According to PBEsol, ScNbO4 (scandium niobium oxide) (C2/m, #12) (remark: without LO-TO splitting) has a highest optical phonon frequency at Γ of 850 1/cm. At the PET-OMAD-S (machine-learned potential) level, ScPd4As2 (scandium palladium arsenide) (P42/mnm, #136) (remark: without LO-TO splitting) shows a highest optical phonon frequency at Γ of 264 1/cm. According to MACE-MPA-0 (machine-learned potential), the Ti-Ru-Al compound Ti2RuAl3 (P63/mmc, #194) (remark: without LO-TO splitting) has a highest optical phonon frequency at Γ of 446 1/cm. According to PBEsol, PbSnSTe (Cm, #8) (remark: without LO-TO splitting) has a highest optical phonon frequency at Γ of 198 1/cm. At the SevenNet-l3i5 (machine-learned potential) level, the Ti-Co-Ag compound Ti4Co5Ag (P4/mmm, #123) (remark: without LO-TO splitting) shows a highest optical phonon frequency at Γ of 251 1/cm. According to SevenNet-0+D3(BJ) (machine-learned potential), RbLiRhF6 (rubidium lithium rhodium fluoride) (P312, #149) (remark: without LO-TO splitting) has a highest optical phonon frequency at Γ of 561 1/cm. At the EAM (force field) level, the Pd-Ag compound Pd5Ag2 (C2/c, #15) (remark: without LO-TO splitting) shows a highest optical phonon frequency at Γ of 201 1/cm. According to SevenNet-0 (machine-learned potential), Ca3Ga4Al2 (C2/m) (remark: without LO-TO splitting) has a highest optical phonon frequency at Γ of 242 1/cm. At the PET-OMat-S (machine-learned potential) level, the Ir-Rh-Ni-Al compound IrRhNi2Al4 (P4/mmm, #123) (remark: without LO-TO splitting) shows a highest optical phonon frequency at Γ of 403 1/cm. At the PET-MAD-S 1.6 (machine-learned potential) level, the Nb-Pd compound NbPd7 (I4/mmm, #139) (remark: without LO-TO splitting) shows a highest optical phonon frequency at Γ of 214 1/cm. At the MACE-MPA-0 (machine-learned potential) level, Ti2TaMo2 (R-3m) (remark: without LO-TO splitting) shows a highest optical phonon frequency at Γ of 235 1/cm. According to PET-MAD-S 1.6 (machine-learned potential), Fr2BiF6 (francium bismuth fluoride) (P-3m1, #164) (remark: without LO-TO splitting) has a highest optical phonon frequency at Γ of 432 1/cm. At the EAM (force field) level, the Pd-Ag compound Pd3Ag4 (Immm, #71) (remark: without LO-TO splitting) shows a highest optical phonon frequency at Γ of 190 1/cm. According to PBEsol, BeCdZnTe3 (beryllium cadmium zinc telluride) (P3m1, #156) (remark: without LO-TO splitting) has a highest optical phonon frequency at Γ of 465 1/cm. At the MACE-MPA-0 (machine-learned potential) level, the Ti-Mo-Ru compound Ti5MoRu4 (P4/mmm, #123) (remark: without LO-TO splitting) shows a highest optical phonon frequency at Γ of 338 1/cm.